| Formula | Symmetry | System | Method | Remark | Surface energy [J/m2] |
|---|---|---|---|---|---|
| GeSiCSn | Pmm2 | (010) facet, 16.9 Å film | r2SCAN | - | 1.17 |
| AuTa3 | P4/mmm | (110) facet, 4.8 Å film | HSE06 | doubtful: it includes the strain energy of another functional's geometry | 2.21 |
| HfTa2NbN4 | P3m1 | (11-20) surface, 7.5 Å film | r2SCAN | - | 2.68 |
| NiSeO3 | Pnma | (100) facet, 5.8 Å film | PBEsol | not the ground state | 0.53 |
| Zr6Mn7 | R-3m | (10-11) surface, 8.4 Å film | HSE06 | doubtful: it includes the strain energy of another functional's geometry | -0.28 |
| NiPd6Co2 | Fmmm | (100) facet, 3.8 Å film | MACE-MPA-0 (machine-learned potential) | - | 1.65 |
| In2ZnLaMg | I-4m2 | (100) facet, 6.7 Å film | PET-OMat-S (machine-learned potential) | - | 0.85 |
| SnLaMg | I4/mmm | (100) facet, 9.1 Å film | r2SCAN | - | 1.07 |
| AgLuTe2 | P-42_1m | (100) facet, 13.7 Å film | r²SCAN+SOC | doubtful: it includes the strain energy of another functional's geometry | 0.45 |
| MgCd4O5 | I-4 | (100) surface, 3.9 Å film | r2SCAN | doubtful: it includes the strain energy of another functional's geometry | 1.40 |
| Mg2CdSe2Te | Cmc21 | (100) surface, 13.0 Å film | HSE06 | - | 0.41 |
| Ga2InRhSc4 | R-3m | (11-20) facet, 4.7 Å film | MACE-MPA-0 (machine-learned potential) | - | 0.93 |